Computed values

Task: estimate the transition-state theory on r2SCAN+rVV10 (no better than guessing on published processes) result for the initial uptake of MoO2Cl2 after the inhibitor (dimethylamino)trimethylsilane (100 Pa; a full layer wherever it stays) on bare Mo(110) versus bare amorphous HfO2 (gas-phase precursor at a pressure of 10 Pa) (remark: this method missed its lab check on sticking probabilities; first steps on ideal surfaces, not a film's selectivity; one patch of a glass that a learned potential made; this approach missed its lab check on selectivity; uptake on Mo(110) may be too high; uptake on bare HfO2 is rough).
Answer: log10 of the uptake rate on Mo(110) over that on bare HfO2 (550 °C) 0.0